| formula | symmetry | case | theory | remark | result |
|---|---|---|---|---|---|
| Co₃Fe₂Ni₃ | Pmmm | - | PW91 | - | net magnetization 1.51 μB/atom |
| Sn2S3Se | Imm2 | -2.4% uniaxial strain along [100] | r2SCAN | doubtful | harmonic average of the effective mass of holes over crystal directions 0.515 mₑ |
| FLiNP | R3m | on the lattice of LiAsNF | PBE0@PBE | - | calculated E_gap 2.55 eV |
| Mo₂S₈TaW | Imm2 | +3.6% biaxial strain in the (010) plane | r2SCAN+D3(BJ) | - | a-axis lattice constant 3.326 Å; b-axis lattice constant 24.23 Å; lattice parameter c 5.767 Å; mass density 5.811 g/cm3; mean NN distance 2.438 Å; minimum first-shell distance around Ta 2.459 Å |
| Ag₇Mg | P-6m2 | - | PET-OMat-S (machine-learned potential) | - | second-order elastic constant C44 22.15 GPa; Poisson's ratio νH in the Hill approximation 0.365; polycrystalline longitudinal sound velocity 3.599 km s⁻¹; isotropic aggregate VS 1.659 km s⁻¹; θD^el 212.8 K |
| SnSiGe2 | Cm | +2% uniaxial strain along [100] | LDA | - | cell volume per atom 24.3 Å³ per atom |
| Nb3MoS8 | R3m | - | TPSS | doubtful | electronic DOS in a window of about ±0.4 eV centered on the Fermi energy 0.558 states/eV per atom |
| C₂Co₆GeZn | P4/mmm | +0.8% biaxial strain in the (001) plane | r2SCAN | - | cell volume per atom 10.2 Å³ per atom |
| ordered Ga₀.₇₅Al₀.₂₅Sb | Amm2 | -2% uniaxial strain along [010] | PBE | - | cell volume per atom 30.0 Å³ per atom |
| ZrTi2NiSi4 | Pm | - | PBE | - | cell volume per atom 15.0 Å³ per atom |
| PtCuAsS2 | Cmc21 | - | r2SCAN+SOC | doubtful | electronic DOS in a window of about ±0.2 eV centered on the Fermi energy 0.059 states/eV per atom |
| AsGaInN | P3m1 | - | LDA | - | electronic DOS in a window of about ±0.2 eV centered on the Fermi energy 0.340 states/eV per atom; mean magnitude of the group velocity on the Fermi surface 4.636 10⁵ m/s |